| Formula | Method | Energy of formation [eV per atom] |
|---|---|---|
| CsGaS2-mC16 | PBE | -1.08 |